Calculated properties

1. amorphous indium gallium zinc oxide with an atomic ratio of In:Ga:Zn = 4:1:1, O atom (bonded to 4 In; 2.92 Å from the defect) at an O vacancy holding one H (charge -1; as H on metal; the missing O was bonded to 3 In and 1 Zn; nearest metals Ga at 1.7 Å, In at 1.7 Å, In at 2.5 Å, In at 2.9 Å and Zn at 3.2 Å): DFT-r2SCAN (remark: such values missed their lab check; a learned potential made the glass; metals trap two of the electrons, and in HSE06 such forms are almost never as stable as charge +1) ¹⁷O quadrupolar coupling constant C_Q 1.84 MHz, asymmetry η_Q of the quadrupole coupling tensor 0.46
2. amorphous In-Ga-Zn oxide (In:Ga:Zn = 5:1:6), O atom (bonded to 1 In, 1 Ga and 2 Zn; 2.85 Å from the defect) at interstitial H (charge -1; as H on metal; nearest metals Zn at 1.7 Å, Zn at 1.8 Å, Zn at 2.7 Å, Zn at 3.1 Å and Zn at 3.2 Å): DFT-r2SCAN (remark: such values missed their lab check; a learned potential made the glass; usually not the lowest form at this charge) ¹⁷O quadrupolar coupling constant C_Q 3.36 MHz, asymmetry η_Q of the quadrupole coupling tensor 0.68
3. InGaZnO4 (amorphous, low density, 4.75 g/cm³), O atom (bonded to 1 In, 1 Ga and 2 Zn; 3.20 Å from the defect) at interstitial H (charge -1; as H on metal; nearest metals Ga at 1.6 Å, In at 2.9 Å, Zn at 2.9 Å, In at 3.1 Å and Zn at 3.1 Å): HSE06 on r²SCAN geometries (remark: such values missed their lab check; a learned potential made the glass; the structure isn't a minimum in HSE06; usually not the lowest form at this charge; includes a lasting rearrangement of the glass) ¹⁷O quadrupolar coupling constant C_Q -2.85 MHz
4. amorphous Ga2O3, O atom (bonded to 4 Ga; 3.60 Å from the defect) at interstitial H (charge -1; as H on metal; nearest metals Ga at 1.6 Å, Ga at 2.3 Å, Ga at 2.6 Å, Ga at 2.7 Å and Ga at 3.1 Å): LAK on r²SCAN geometries (remark: such values missed their lab check; a learned potential made the glass; usually not the lowest form at this charge; includes a lasting rearrangement of the glass; the sign means little, as η is near 1) ¹⁷O quadrupolar coupling constant C_Q -2.92 MHz
5. amorphous indium gallium zinc oxide with an atomic ratio of In:Ga:Zn = 1:2:1, O atom (bonded to 1 In, 1 Ga and 1 Zn at 1.86 to 2.15 Å), quenched structure 1, no defects: r²SCAN with semicore states (remark: such values missed their lab check; a learned potential made the glass) ¹⁷O quadrupolar coupling constant C_Q 5.78 MHz
6. amorphous In-Ga-Zn oxide (In:Ga:Zn = 2:1:2), O atom (bonded to 1 In, 1 Ga and 1 Zn; to 2 In, 1 Ga and 1 Zn without the defect; 2.86 Å from the defect) at an O vacancy holding two H (charge 0; as two H on metals; the missing O was bonded to 2 In, 1 Ga and 1 Zn; nearest metals Zn at 1.9 Å, In at 2.2 Å, Ga at 2.3 Å, In at 2.6 Å and Zn at 3.1 Å): DFT-r2SCAN (remark: such values missed their lab check; a learned potential made the glass; includes a lasting rearrangement of the glass) ¹⁷O quadrupolar coupling constant C_Q -2.22 MHz, asymmetry η_Q of the quadrupole coupling tensor 0.49
7. amorphous indium gallium zinc oxide with an atomic ratio of In:Ga:Zn = 1:1:2, O atom (bonded to 1 In and 2 Zn; to 1 In and 3 Zn without the defect; 3.20 Å from the defect) at interstitial H (charge -1; as a hydroxyl; nearest metals Zn at 2.4 Å, Zn at 2.5 Å, Zn at 2.6 Å, In at 2.8 Å and Zn at 3.1 Å): DFT-r2SCAN (remark: such values missed their lab check; a learned potential made the glass; it may ionize in a larger cell; metals trap two of the electrons, and in HSE06 such forms are almost never as stable as charge +1) ¹⁷O quadrupolar coupling constant C_Q 4.38 MHz, asymmetry η_Q of the quadrupole coupling tensor 0.47
8. amorphous In-Ga-Zn oxide (In:Ga:Zn = 2:1:3), O atom (bonded to 2 In and 2 Zn; 2.66 Å from the defect) at an O vacancy (charge +2; the missing O was bonded to 1 In, 1 Ga and 2 Zn; nearest metals Zn at 2.1 Å, Zn at 2.2 Å, In at 2.4 Å, Ga at 2.5 Å and In at 3.0 Å): LAK on r²SCAN geometries (remark: such values missed their lab check; a learned potential made the glass) ¹⁷O quadrupolar coupling constant C_Q -2.47 MHz